compound & system & theory & remark & result \\
\hline
SiMe3(NMe2) adsorbed on Ge(100)-(2×1), with one SH and one H on each dimer, and every SH on the same side of the row & molecular adsorbate, areal density 0.78 nm⁻² & r²SCAN+rVV10 & at best metastable, as a reacted form is lower in r2SCAN+rVV10 & shortest H-bond distance r(H···N), surface S-H donor 1.72 angstrom; largest Δr(Si–N) upon adsorption 0.033 angstrom; largest Δr(C–N) upon adsorption 0.013 angstrom; largest Δr(Si–C) upon adsorption -0.011 angstrom \\
gaseous Rh(MeCp)(CO)2 & name: dicarbonyl(methylcyclopentadienyl)rhodium & binary-encounter-Bethe (BEB) theory on G0W0 levels//ωB97X-D3(BJ) & not checked against measurements & total ionization cross section at an incident electron energy of 50 eV 25.3 Å²; total ionization cross section at an incident electron energy of 70 eV 27.0 Å²; total ionization cross section at an incident electron energy of 100 eV 26.6 Å²; total ionization cross section at an incident electron energy of 200 eV 21.6 Å²; total ionization cross section at an incident electron energy of 500 eV 13.0 Å²; total ionization cross section at an incident electron energy of 1000 eV 7.93 Å² \\
a-Ga-Zn-O (cation ratio Ga:Zn = 5:1) & Ga atom (bonded to 4 O; 3.70 Å from the defect) at an O vacancy holding one H (charge -1; as H on metal; the missing O was bonded to 3 Ga; nearest metals Ga at 1.6 Å, Ga at 1.7 Å, Ga at 2.1 Å, Ga at 3.2 Å and Ga at 3.6 Å) & HSE06 on r²SCAN geometries & such values missed their lab check; a learned potential made the glass; metals trap two of the electrons & ⁷¹Ga quadrupole coupling constant (C_Q) -36.0 MHz \\
amorphous In-Ga oxide (In:Ga = 1:1) & In atom (bonded to 6 O; to 5 O without the defect; 2.47 Å from the defect) at interstitial H (charge -1; as a hydroxyl; nearest metals Ga at 2.4 Å, In at 2.5 Å, In at 2.6 Å, Ga at 3.1 Å and In at 3.2 Å) & LAK on r²SCAN geometries & such values missed their lab check, which had only other elements; a learned potential made the glass; metals trap two of the electrons, and in HSE06 such forms are almost never as stable as charge +1; includes a lasting rearrangement of the glass; the sign means little, as η is near 1 & ¹¹⁵In nuclear quadrupole coupling constant (C_Q) -178 MHz \\